{"compound": "ordered Mg0.2Hg0.6Zn0.2Te(100) surface", "space_group": "Imm2", "system": "9.1 Å film", "method": "HSE06", "electron affinity [eV]": 3.83}
{"compound": "Al7P3SbAs3", "space_group": "P1", "method": "PBE", "remark": "doubtful", "mean electron mass [electron masses]": 0.33}
{"compound": "Sr", "space_group": "Im-3m", "system": "(001) surface, 16.3 Å film", "method": "r²SCAN", "mean distance to the nearest neighbour [Å]": 4.173, "distance between the film's outermost nuclei [Å]": 14.61, "shortest distance between two atoms [Å]": 4.149}
{"compound": "Al2Pt", "space_group": "I4/mmm", "system": "Cu dopant on a Pt site, under +1% of biaxial strain in the (001) plane, 1 in 8", "method": "PBEsol", "lattice constant a [Å]": 4.211, "lattice constant c [Å]": 5.785, "mean distance from the doped site to its 8 nearest neighbours [Å]": 2.516, "change in volume per atom [%]": -0.674}
{"compound": "YLiNCl", "space_group": "R3m", "system": "neutral missing N atom, 28-atom cell", "method": "PBE", "net spin moment of the cell [μB]": 0.999, "largest spin moment on one atom [μB]": 0.122}
{"compound": "Li2Mn3NbO8", "space_group": "C2/m", "method": "HSE06", "calculated gap between filled and empty levels [eV]": 1.881, "largest spin moment on one atom [μB]": 3.760}
{"compound": "tetragonal ZrO2", "system": "Hf dopant on a Zr site, 1 in 8", "method": "r²SCAN", "lattice constant a [Å]": 3.598, "lattice constant c [Å]": 5.219, "mean distance from the doped site to its 4 nearest neighbours [Å]": 2.051, "change in volume per atom [%]": -0.415}
{"compound": "HfZrTi2O8", "space_group": "Pm", "system": "neutral H interstitial, 24-atom cell", "method": "PBEsol", "largest shift of a host atom [Å]": 0.147}